formula	symmetry	case	method	remark	result
ZrSn2S4Se2	C2/m	sheet, 1 layer	HISS	-	ionization potential (IP) 7.2 eV
GaAl2PSb2	Imm2	(100) surface, 8.4 Å film	r2SCAN meta-GGA	-	ionization potential (IP) 5.3 eV
triclinic V2Ta2C3	#2	Ta-site Nb (Nb_Ta), on 1 of 10 sublattice sites	optB88-vdW	-	DOS within ~0.4 eV of EF 0.499 states/eV per atom
orthorhombic LaSe2	#71	-	MACE-MPA-0+D3(BJ) (machine-learned potential)	-	ΔEf -1.8 eV per atom
tetragonal Ag3Ti2	#129	(110) facet, 9.4 Å slab	rMS-RPBEl	doubtful: it includes the strain energy of another functional's geometry	γ_surf 1.3 J/m²
CdBr2	-	Cd-site Zn (ZnCd) in a sheet, on 1 of 12 sublattice sites	r2SCAN meta-GGA	-	ionization potential (IP) 7.6 eV
RbYTlInI6	R3	-	HSE06 hybrid DFT	-	ΔEf -1.3 eV per atom
hexagonal In2RhY6	#189	neutral Y-site vacancy (VY) (14-fold site), supercell size: 27 atoms	r2SCAN meta-GGA	-	average outward movement of the atoms coordinating the defect site -0.279 Å; largest atomic shift in the host crystal 0.525 Å
LaMo6Se8	R-3	-	HSE06 hybrid DFT	-	DOS within ~0.4 eV of EF 0.275 states/eV per atom
orthorhombic BiZr2Sc	#63	(001) facet, 6.4 Å slab	GGA-PBEsol	-	E_vac − EF 3.6 eV
hexagonal Ge3Si3N8	#174	Ge-site C (CGe), on 1 of 6 sublattice sites	TASK	-	strong optical absorption onset E_onset at 10 μm⁻¹ 5.938 eV; R at 589 nm 11.32 %; n(589 nm) 2.014; extinction coefficient at 589 nm 0.000; n(193 nm) 2.503; extinction coefficient at 193 nm 0.304
tetragonal BiMg2O4	#141	neutral C interstitial (C_i), 28-atom supercell, elemental reference states	DFT-LDA	doubtful: it includes the strain energy of another functional's geometry	defect formation energy 0.0 eV
tetragonal Ni2CoTa	#119	(100) facet, 9.1 Å slab	DFT-LDA	-	E_vac − EF 4.8 eV
Pb2AlTaO6	Fm-3m	neutral O interstitial, 30-atom cell, from the pure elements	r2SCAN+rVV10	-	defect formation energy 2.0 eV
cubic ZnRuMnV	#216	-	MACE-MPA-0 (machine-learned potential)	without LO-TO splitting	highest optical phonon frequency at Γ 222 cm^-1
monoclinic Hg2CdTe3	#6	Hg-site Tl (TlHg) (site 3 of 4), on 1 of 8 sublattice sites	r2SCAN meta-GGA	-	substitution energy E_sub 0.4 eV
orthorhombic Ni2BaSi	#59	-	GGA-PBEsol	-	volume 19 Å³/atom
tetragonal Ga5MoHf2	#139	neutral Ga-on-Mo antisite (GaMo), supercell size: 32 atoms	GGA-PBEsol	-	DOS within ~0.4 eV of EF 0.409 states/eV per atom
cubic W5Nb3	#229	neutral Nb-site vacancy (VNb), niobium-rich, 32 atoms/cell	r2SCAN meta-GGA	-	defect formation energy 5.1 eV
trigonal Pd3PtTe8	#164	(10-10) facet, 10.5 Å slab	TM	-	DOS within ~0.2 eV of EF 0.372 states/eV per atom
orthorhombic Sn2Pr	#65	(100) facet, 4.5 Å slab	SOGGA	doubtful: it includes the strain energy of another functional's geometry	γ_surf 1.0 J/m²
orthorhombic GeS2	#43	(010) facet, 15.0 Å slab	GGA-PBEsol	-	γ_surf 0.3 J/m²
BaGaAl	P4/nmm	(100) surface, 8.9 Å film	r2SCAN meta-GGA	-	E_vac − EF 2.7 eV
HfTiPdCu	P4mm	-	PET-OMat-S (machine-learned potential)	-	lowest q = 0 optical phonon frequency ν_opt (minus sign if imaginary) 114.7 cm^-1
tetragonal CaRb2H4	#139	-	G0W0+BSE	-	binding energy of the lowest zero-momentum exciton 0.929 eV; E_opt (first bright exciton) 5.372 eV; refractive index at 589 nm including excitonic effects 1.730
orthorhombic CuNi2Ti	#59	(001) facet, 4.4 Å slab	GGA-PBEsol	-	DOS within ~0.2 eV of EF 0.822 states/eV per atom
orthorhombic Ga4Au2YCa	#38	neutral Ga-site vacancy (VGa) (site 1 of 2), supercell size: 32 atoms	r2SCAN meta-GGA	-	average outward movement of the atoms coordinating the defect site -0.011 Å; largest atomic shift in the host crystal 0.199 Å
RhTaO4	P2/c	(001) surface, 10.2 Å film	BEEF-vdW	-	ionization potential (IP) 6.0 eV
langasite-type Sr3Fe3Si2NbO14	-	Si-site B (BSi), on 1 of 6 sublattice sites	r2SCAN meta-GGA	not the ground state	unit-cell parameter a 8.275 Å; c 5.129 Å; ⟨d⟩ from the doped site to its 4 NNs 1.500 Å; ΔV/V (per-atom volumes) -1.238 %
orthorhombic Co5MoTi6	#71	(001) facet, 12.6 Å slab	GGA-PBEsol	-	γ_surf 2.2 J/m²
tetragonal BiAu2Mg	#123	-	r2SCAN meta-GGA	-	unit-cell parameter a 3.448 Å; c 7.018 Å
Fe3Co2Ni3	P3m1	-	GGA-PBEsol	-	ΔEf 0.0 eV per atom